Q: What does HSE give for the BaRhBiO6(11-20) surface in P312 (5.4 Å film)?
A: The IP is 6.97 eV.